Simulation summary

[PET-OMat-S (machine-learned potential)] Y4InGaN6 (space group P2/m): volume = 14 Å³/atom